Simulation summary

rSCAN predicts that monoclinic Mg2TiSiO6 (Cm, No. 8) (remark: doubtful: it includes the strain energy of another functional's geometry) has a ΔH_mix relative to MgSiO3 (C2/m) and MgTiO3 (C2/m) of 32.04 meV per atom.